{"formula": "low quartz SiO2(10-10) with 7.6 vicinal silanols per square nanometre", "case": "etch step (*O)2SiF2 + HF(g) → (*O)SiF3 + *OH (HF breaking the Si-O back bond; once the site has reacted with 1 HF), cell area 1.31 nm²", "xc": "transition-state theory on HSE06-D3(BJ)//r²SCAN+rVV10 with a CCSD(T) cluster correction", "remark": "r2SCAN+rVV10 missed its lab check on barriers", "log₁₀ of the barrier-crossing rate (s⁻¹ per free site) from the gas phase at 250 °C and 1 Torr": -8.0, "log₁₀ of the barrier-crossing rate (s⁻¹ per free site) from the gas phase at 600 °C and 1 Torr": -3.8, "log10 k (k in s⁻¹, reaction from the adsorbed state, 25 °C)": -16.8, "log10 k (k in s⁻¹, reaction from the adsorbed state, 250 °C)": -4.3, "log10 k (k in s⁻¹, reaction from the adsorbed state, 600 °C)": 2.4}
{"formula": "Ge(110), with one H on each top Ge atom", "case": "etch step Br2(g) → Br (on a further Ge) + Br (on the site's own Ge), with the surface's Ge-Ge and Ge-Ge parted, and Ge-H formed (the first reaction of Br2 near the Ge-Ge chain bond of (*Ge)(*GeH)2GeH), 1.36 nm² cell", "xc": "transition-state theory on RPBE//r²SCAN+rVV10", "remark": "r2SCAN+rVV10 missed its lab check on barriers; another bond may react more easily", "log₁₀ of the barrier-crossing rate (s⁻¹ per free site) from the gas phase at 25 °C and 1 Torr": -7.8, "log₁₀ of the barrier-crossing rate (s⁻¹ per free site) from the gas phase at 250 °C and 1 Torr": -3.1, "log₁₀ of the barrier-crossing rate (s⁻¹ per free site) from the gas phase at 600 °C and 1 Torr": -0.4}